amorphous-phase AlF₃, reaction Al* + 3 F* + SiH4(g) → Al vacancy + AlHF2(g) + SiH3F(g) at a top Al atom (originally bonded to 5 F), in-plane supercell area: 1.39 nm2 by rev-vdW-DF2//r2SCAN+rVV10 (remark: r2SCAN+rVV10 missed its lab check on which materials etch; one site of one small amorphous model) → overall reaction energy per atom removed 4.10 eV